| crystal | symmetry | case | theory | result |
|---|---|---|---|---|
| IrNiGeSi | Pmm2, No. 25 | (110)-oriented surface, film thickness 9.1 Å | r²SCAN | surface energy 1.01 J/m² |
| Sc₃In₂N₅ | C2/m, No. 12 | (100)-oriented surface, film thickness 14.0 Å | PBEsol | surface energy 2.92 J/m² |
| ScInN₂ | P4/nmm, No. 129 | - | HSE06 | theoretical widest gap near the Fermi level 1.531 eV; theoretical gap between filled and empty levels 1.531 eV |
| NaGaSSe | P3m1, No. 156 | - | RPBE | theoretical band gap 1.20 eV |